Calculated properties

monoclinic ZrO2 (P21/c), F on O's site next to La on Zr's site, charge +1, spin 1/2, on the O site with 3 Zr at a mean 2.09 Å, about C1 symmetry, nucleus: Zr with 7 O at 2.02 to 2.37 Å, 2.12 Å from the atom with the most spin / PBEsol on HSE06 geometries (remark: a lower, rearranged state exists) / e²qQ/h (⁹¹Zr): -45.2 MHz / net unpaired spin inside the atomic Voronoi polyhedron: -0.010 electrons